vdW-DF2 gives Li6BiSb (C2/m) (remark: doubtful: it includes the strain energy of another functional's geometry) an energy of mixing from Li3Bi and Li3Sb in the P63/mmc structure of 1.160 meV/atom.